{"formula": "ScCuGe", "sg": "P-62m, #189", "case": "r2SCAN structure", "xc": "PBEsol + Boltzmann transport with a constant mean free path", "remark": "not checked against measurements", "transverse ordinary magnetoresistance Δρ/ρ0 (three-axis mean, B × mean free path = 100 T·nm) [%]": 1.2, "transverse ordinary magnetoresistance Δρ/ρ0 (three-axis mean, B × mean free path = 1000 T·nm) [%]": 55, "three-axis-averaged longitudinal orbital magnetoresistance at Bλ = 100 T·nm [%]": 0.41, "three-axis-averaged longitudinal orbital magnetoresistance at Bλ = 1000 T·nm [%]": 11}
{"formula": "LaMgRh", "sg": "Pnma, #62", "case": "r2SCAN structure, axes b < a < c", "xc": "r²SCAN+SOC + Boltzmann transport with a constant mean free path", "remark": "not checked against measurements", "transverse ordinary magnetoresistance Δρ/ρ0 (three-axis mean, B × mean free path = 100 T·nm) [%]": 4.4, "transverse ordinary magnetoresistance Δρ/ρ0 (three-axis mean, B × mean free path = 1000 T·nm) [%]": 80, "three-axis-averaged longitudinal orbital magnetoresistance at Bλ = 100 T·nm [%]": 1.5, "three-axis-averaged longitudinal orbital magnetoresistance at Bλ = 1000 T·nm [%]": 18}
{"formula": "CaZn₅", "sg": "P6/mmm, #191", "case": "r2SCAN structure", "xc": "PBEsol + Boltzmann transport with a constant mean free path", "remark": "not checked against measurements", "transverse ordinary magnetoresistance Δρ/ρ0 (three-axis mean, B × mean free path = 100 T·nm) [%]": 2.6, "transverse ordinary magnetoresistance Δρ/ρ0 (three-axis mean, B × mean free path = 1000 T·nm) [%]": 59, "three-axis-averaged longitudinal orbital magnetoresistance at Bλ = 100 T·nm [%]": 1.1, "three-axis-averaged longitudinal orbital magnetoresistance at Bλ = 1000 T·nm [%]": 17}
{"formula": "PdSe", "sg": "P42/m", "case": "r2SCAN structure", "xc": "LAK + Boltzmann transport with a constant mean free path", "remark": "not checked against measurements; its Fermi surface is small, so slight doping could change this greatly; it has a gap, or nearly one, in some functional, so may be no metal", "transverse ordinary magnetoresistance Δρ/ρ0 (three-axis mean, B × mean free path = 100 T·nm) [%]": 2.9, "transverse ordinary magnetoresistance Δρ/ρ0 (three-axis mean, B × mean free path = 1000 T·nm) [%]": 200, "three-axis-averaged longitudinal orbital magnetoresistance at Bλ = 100 T·nm [%]": 0.15, "three-axis-averaged longitudinal orbital magnetoresistance at Bλ = 1000 T·nm [%]": 3.6}
{"formula": "Pt₃In₇", "sg": "Im-3m, #229", "case": "r2SCAN structure", "xc": "r²SCAN+SOC + Boltzmann transport with a constant mean free path", "remark": "not checked against measurements", "transverse ordinary magnetoresistance Δρ/ρ0 (three-axis mean, B × mean free path = 100 T·nm) [%]": 3.9, "transverse ordinary magnetoresistance Δρ/ρ0 (three-axis mean, B × mean free path = 1000 T·nm) [%]": 65, "three-axis-averaged longitudinal orbital magnetoresistance at Bλ = 100 T·nm [%]": 2.2, "three-axis-averaged longitudinal orbital magnetoresistance at Bλ = 1000 T·nm [%]": 34}
{"formula": "L12 Al3Lu", "sg": "Pm-3m", "case": "r2SCAN structure", "xc": "r²SCAN + Boltzmann transport with a constant mean free path", "remark": "not checked against measurements", "transverse ordinary magnetoresistance Δρ/ρ0 (three-axis mean, B × mean free path = 100 T·nm) [%]": 0.74, "transverse ordinary magnetoresistance Δρ/ρ0 (three-axis mean, B × mean free path = 1000 T·nm) [%]": 20, "three-axis-averaged longitudinal orbital magnetoresistance at Bλ = 100 T·nm [%]": 0.40, "three-axis-averaged longitudinal orbital magnetoresistance at Bλ = 1000 T·nm [%]": 13}
{"formula": "HfNi₄As₂", "sg": "P4₂/mnm, #136", "case": "r2SCAN structure", "xc": "HSE06 + Boltzmann transport with a constant mean free path", "remark": "not checked against measurements", "transverse ordinary magnetoresistance Δρ/ρ0 (three-axis mean, B × mean free path = 100 T·nm) [%]": 1.7, "transverse ordinary magnetoresistance Δρ/ρ0 (three-axis mean, B × mean free path = 1000 T·nm) [%]": 36, "three-axis-averaged longitudinal orbital magnetoresistance at Bλ = 100 T·nm [%]": 0.64, "three-axis-averaged longitudinal orbital magnetoresistance at Bλ = 1000 T·nm [%]": 11}
{"formula": "Zr₅CSb₃", "sg": "P6₃/mcm, #193", "case": "r2SCAN structure", "xc": "r²SCAN+SOC + Boltzmann transport with a constant mean free path", "remark": "not checked against measurements", "transverse ordinary magnetoresistance Δρ/ρ0 (three-axis mean, B × mean free path = 100 T·nm) [%]": 4.0, "transverse ordinary magnetoresistance Δρ/ρ0 (three-axis mean, B × mean free path = 1000 T·nm) [%]": 98, "three-axis-averaged longitudinal orbital magnetoresistance at Bλ = 100 T·nm [%]": 1.9, "three-axis-averaged longitudinal orbital magnetoresistance at Bλ = 1000 T·nm [%]": 36}
{"formula": "Nb5Ge3", "sg": "P63/mcm", "case": "r2SCAN structure", "xc": "r²SCAN + Boltzmann transport with a constant mean free path", "remark": "not checked against measurements", "transverse ordinary magnetoresistance Δρ/ρ0 (three-axis mean, B × mean free path = 100 T·nm) [%]": 4.9, "transverse ordinary magnetoresistance Δρ/ρ0 (three-axis mean, B × mean free path = 1000 T·nm) [%]": 89, "three-axis-averaged longitudinal orbital magnetoresistance at Bλ = 100 T·nm [%]": 2.3, "three-axis-averaged longitudinal orbital magnetoresistance at Bλ = 1000 T·nm [%]": 39}
{"formula": "Hf₂Hg", "sg": "I4/mmm, #139", "case": "r2SCAN structure", "xc": "r²SCAN+SOC + Boltzmann transport with a constant mean free path", "remark": "not checked against measurements; the lattice has imaginary phonons at 295 K in one or more functionals", "transverse ordinary magnetoresistance Δρ/ρ0 (three-axis mean, B × mean free path = 100 T·nm) [%]": 0.64, "transverse ordinary magnetoresistance Δρ/ρ0 (three-axis mean, B × mean free path = 1000 T·nm) [%]": 31, "three-axis-averaged longitudinal orbital magnetoresistance at Bλ = 100 T·nm [%]": 0.20, "three-axis-averaged longitudinal orbital magnetoresistance at Bλ = 1000 T·nm [%]": 7.8}
{"formula": "LaSn₂", "sg": "Cmmm, #65", "case": "r2SCAN structure, axes a < c < b", "xc": "LAK + Boltzmann transport with a constant mean free path", "remark": "not checked against measurements", "transverse ordinary magnetoresistance Δρ/ρ0 (three-axis mean, B × mean free path = 100 T·nm) [%]": 2.7, "transverse ordinary magnetoresistance Δρ/ρ0 (three-axis mean, B × mean free path = 1000 T·nm) [%]": 52, "three-axis-averaged longitudinal orbital magnetoresistance at Bλ = 100 T·nm [%]": 1.3, "three-axis-averaged longitudinal orbital magnetoresistance at Bλ = 1000 T·nm [%]": 16}
{"formula": "La₃RuI₃", "sg": "P2₁/m, #11", "case": "r2SCAN structure, axes b < a < c", "xc": "r²SCAN+SOC + Boltzmann transport with a constant mean free path", "remark": "not checked against measurements; without dispersion, so weakly bound layers or chains may lie too far apart; its Fermi surface is small, so slight doping could change this greatly; it has a gap, or nearly one, in some functional, so may be no metal", "transverse ordinary magnetoresistance Δρ/ρ0 (three-axis mean, B × mean free path = 100 T·nm) [%]": 6.6, "transverse ordinary magnetoresistance Δρ/ρ0 (three-axis mean, B × mean free path = 1000 T·nm) [%]": 130, "three-axis-averaged longitudinal orbital magnetoresistance at Bλ = 100 T·nm [%]": 4.0, "three-axis-averaged longitudinal orbital magnetoresistance at Bλ = 1000 T·nm [%]": 32}
{"formula": "YWC₂", "sg": "Pnma, #62", "case": "r2SCAN structure, axes b < a < c", "xc": "r²SCAN+SOC + Boltzmann transport with a constant mean free path", "remark": "not checked against measurements", "transverse ordinary magnetoresistance Δρ/ρ0 (three-axis mean, B × mean free path = 100 T·nm) [%]": 3.0, "transverse ordinary magnetoresistance Δρ/ρ0 (three-axis mean, B × mean free path = 1000 T·nm) [%]": 79, "three-axis-averaged longitudinal orbital magnetoresistance at Bλ = 100 T·nm [%]": 0.76, "three-axis-averaged longitudinal orbital magnetoresistance at Bλ = 1000 T·nm [%]": 15}
{"formula": "YAuIn", "sg": "P-62m", "case": "r2SCAN structure", "xc": "r²SCAN + Boltzmann transport with a constant mean free path", "remark": "not checked against measurements", "transverse ordinary magnetoresistance Δρ/ρ0 (three-axis mean, B × mean free path = 100 T·nm) [%]": 1.1, "transverse ordinary magnetoresistance Δρ/ρ0 (three-axis mean, B × mean free path = 1000 T·nm) [%]": 34, "three-axis-averaged longitudinal orbital magnetoresistance at Bλ = 100 T·nm [%]": 0.52, "three-axis-averaged longitudinal orbital magnetoresistance at Bλ = 1000 T·nm [%]": 12}
{"formula": "HfPtAl", "sg": "P-62c, #190", "case": "r2SCAN structure", "xc": "r²SCAN+SOC + Boltzmann transport with a constant mean free path", "remark": "not checked against measurements", "transverse ordinary magnetoresistance Δρ/ρ0 (three-axis mean, B × mean free path = 100 T·nm) [%]": 2.4, "transverse ordinary magnetoresistance Δρ/ρ0 (three-axis mean, B × mean free path = 1000 T·nm) [%]": 66, "three-axis-averaged longitudinal orbital magnetoresistance at Bλ = 100 T·nm [%]": 0.95, "three-axis-averaged longitudinal orbital magnetoresistance at Bλ = 1000 T·nm [%]": 17}
{"formula": "α-ThSi2-type LaGe₂", "case": "r2SCAN structure", "xc": "r²SCAN+SOC + Boltzmann transport with a constant mean free path", "remark": "not checked against measurements", "transverse ordinary magnetoresistance Δρ/ρ0 (three-axis mean, B × mean free path = 100 T·nm) [%]": 3.1, "transverse ordinary magnetoresistance Δρ/ρ0 (three-axis mean, B × mean free path = 1000 T·nm) [%]": 83, "three-axis-averaged longitudinal orbital magnetoresistance at Bλ = 100 T·nm [%]": 1.7, "three-axis-averaged longitudinal orbital magnetoresistance at Bλ = 1000 T·nm [%]": 28}
{"formula": "LuZn₃", "sg": "Pnma, #62", "case": "r2SCAN structure, axes b < a < c", "xc": "LAK + Boltzmann transport with a constant mean free path", "remark": "not checked against measurements", "transverse ordinary magnetoresistance Δρ/ρ0 (three-axis mean, B × mean free path = 100 T·nm) [%]": 2.9, "transverse ordinary magnetoresistance Δρ/ρ0 (three-axis mean, B × mean free path = 1000 T·nm) [%]": 56, "three-axis-averaged longitudinal orbital magnetoresistance at Bλ = 100 T·nm [%]": 0.89, "three-axis-averaged longitudinal orbital magnetoresistance at Bλ = 1000 T·nm [%]": 15}
{"formula": "La₂MgNi₂", "sg": "P4/mbm, #127", "case": "r2SCAN structure", "xc": "r²SCAN+SOC + Boltzmann transport with a constant mean free path", "remark": "not checked against measurements", "transverse ordinary magnetoresistance Δρ/ρ0 (three-axis mean, B × mean free path = 100 T·nm) [%]": 2.3, "transverse ordinary magnetoresistance Δρ/ρ0 (three-axis mean, B × mean free path = 1000 T·nm) [%]": 53, "three-axis-averaged longitudinal orbital magnetoresistance at Bλ = 100 T·nm [%]": 1.1, "three-axis-averaged longitudinal orbital magnetoresistance at Bλ = 1000 T·nm [%]": 21}
{"formula": "IrSn₂", "sg": "Fm-3m, #225", "case": "r2SCAN structure", "xc": "PBEsol + Boltzmann transport with a constant mean free path", "remark": "not checked against measurements", "transverse ordinary magnetoresistance Δρ/ρ0 (three-axis mean, B × mean free path = 100 T·nm) [%]": 1.5, "transverse ordinary magnetoresistance Δρ/ρ0 (three-axis mean, B × mean free path = 1000 T·nm) [%]": 25, "three-axis-averaged longitudinal orbital magnetoresistance at Bλ = 100 T·nm [%]": 1.7, "three-axis-averaged longitudinal orbital magnetoresistance at Bλ = 1000 T·nm [%]": 23}
{"formula": "LaCuAl₃", "sg": "I4mm, #107", "case": "r2SCAN structure", "xc": "PBEsol + Boltzmann transport with a constant mean free path", "remark": "not checked against measurements", "transverse ordinary magnetoresistance Δρ/ρ0 (three-axis mean, B × mean free path = 100 T·nm) [%]": 0.81, "transverse ordinary magnetoresistance Δρ/ρ0 (three-axis mean, B × mean free path = 1000 T·nm) [%]": 27, "three-axis-averaged longitudinal orbital magnetoresistance at Bλ = 100 T·nm [%]": 0.37, "three-axis-averaged longitudinal orbital magnetoresistance at Bλ = 1000 T·nm [%]": 11}
{"formula": "LuPdAl", "sg": "P-62m, #189", "case": "r2SCAN structure", "xc": "r²SCAN + Boltzmann transport with a constant mean free path", "remark": "not checked against measurements", "transverse ordinary magnetoresistance Δρ/ρ0 (three-axis mean, B × mean free path = 100 T·nm) [%]": 2.4, "transverse ordinary magnetoresistance Δρ/ρ0 (three-axis mean, B × mean free path = 1000 T·nm) [%]": 57, "three-axis-averaged longitudinal orbital magnetoresistance at Bλ = 100 T·nm [%]": 1.3, "three-axis-averaged longitudinal orbital magnetoresistance at Bλ = 1000 T·nm [%]": 25}
{"formula": "Li₃Pb", "sg": "Fm-3m, #225", "case": "r2SCAN structure", "xc": "r²SCAN+SOC + Boltzmann transport with a constant mean free path", "remark": "not checked against measurements", "transverse ordinary magnetoresistance Δρ/ρ0 (three-axis mean, B × mean free path = 100 T·nm) [%]": 0.41, "transverse ordinary magnetoresistance Δρ/ρ0 (three-axis mean, B × mean free path = 1000 T·nm) [%]": 20, "three-axis-averaged longitudinal orbital magnetoresistance at Bλ = 100 T·nm [%]": 0.37, "three-axis-averaged longitudinal orbital magnetoresistance at Bλ = 1000 T·nm [%]": 13}
{"formula": "La₅Ni₂Al₃", "sg": "Cmcm, #63", "case": "r2SCAN structure, axes b < c < a", "xc": "LAK + Boltzmann transport with a constant mean free path", "remark": "not checked against measurements", "transverse ordinary magnetoresistance Δρ/ρ0 (three-axis mean, B × mean free path = 100 T·nm) [%]": 4.0, "transverse ordinary magnetoresistance Δρ/ρ0 (three-axis mean, B × mean free path = 1000 T·nm) [%]": 76, "three-axis-averaged longitudinal orbital magnetoresistance at Bλ = 100 T·nm [%]": 2.0, "three-axis-averaged longitudinal orbital magnetoresistance at Bλ = 1000 T·nm [%]": 29}
{"formula": "ScNiSn", "sg": "Pnma, #62", "case": "r2SCAN structure, axes b < a < c", "xc": "LAK + Boltzmann transport with a constant mean free path", "remark": "not checked against measurements", "transverse ordinary magnetoresistance Δρ/ρ0 (three-axis mean, B × mean free path = 100 T·nm) [%]": 1.9, "transverse ordinary magnetoresistance Δρ/ρ0 (three-axis mean, B × mean free path = 1000 T·nm) [%]": 38, "three-axis-averaged longitudinal orbital magnetoresistance at Bλ = 100 T·nm [%]": 1.0, "three-axis-averaged longitudinal orbital magnetoresistance at Bλ = 1000 T·nm [%]": 18}